Crystal, Symmetry, Case, Method, Remark, Highest optical phonon frequency at Γ [cm-1]
Ta2O5, Cmmm, +1.5% biaxial strain in the (001) plane, PET-MAD-S 1.6 (machine-learned potential), without LO-TO splitting, 760
Cs2PdCl4, P4/mmm, -, DFT-PBEsol, without LO-TO splitting, 328
Ge3C5, P-43m, -, GFN1-xTB (tight binding), without LO-TO splitting, 825
SbMnO3, P63/mmc, -, SevenNet-l3i5 (machine-learned potential), without LO-TO splitting, 525
Ni3Al, Fm-3m, at 3 GPa, MACE-MPA-0 (machine-learned potential), without LO-TO splitting, 312
NbMo, Pm-3m, -, MACE-MPA-0 (machine-learned potential), without LO-TO splitting, 226
L10 PdPt, -, -, PET-OMat-S (machine-learned potential), without LO-TO splitting, 200
MoS2, -, "sheet, +1% uniaxial strain along a shortest lattice vector", GFN1-xTB (tight binding), without LO-TO splitting, 408
CV2, P-3m1, -, MACE-MPA-0 (machine-learned potential), without LO-TO splitting, 558
PtCo3Si4, R3, -, GFN1-xTB (tight binding), without LO-TO splitting, 391
Ta2Mo, P-3m1, -, EAM (force field), without LO-TO splitting, 194
ordered W0.5Mo0.5S2, P-6m2, +2% biaxial strain in the (0001) plane, GFN1-xTB (tight binding), doubtful: it relaxed to a cell whose proportions differ from the given one's by over 8%; without LO-TO splitting, 431